First-principles data

Measurements on Cu2Se (phase not stated) find a hole mass of 0.5 m_e (300 K, approximate).
Task: estimate the r²SCAN result for cubic copper(I) selenide (space group Pn-3m) (remark: doubtful).
Answer: hole conductivity effective mass (directional harmonic mean) 0.766 m_0